{"compound": "monoclinic ZrO2", "system": "Si_Zr–O_i complex, charge -1, spin 1/2, about C1 symmetry, nucleus: Zr with 8 O at 2.07 to 2.40 Å, 2.26 Å from the atom with the most spin", "method": "HSE", "remark": "this charge is never the stable one", "⁹¹Zr quadrupole coupling constant C_Q [MHz]": 19.4, "quadrupole asymmetry parameter": 0.54, "spin-up minus spin-down electron count in the atom's Voronoi cell [electrons]": -0.011, "s-orbital spin population in the atom's PAW sphere [electrons]": -0.002, "p-orbital spin population in the atom's PAW sphere [electrons]": -0.001, "d-orbital spin population in the atom's PAW sphere [electrons]": -0.007}